DFT results

Task: estimate the DD-r2SCAN result for P on Ge's site next to a vacancy of Ge in diamond-cubic Ge (Fd-3m) (net spin 0 μB at charge -1 and 1 μB at charge -2) (remark: the spin is unsure; depends on the cell's size; such barriers missed their lab check, and real ones can be far lower).
Answer: Marcus barrier for electron capture in charge state -1 0.64 eV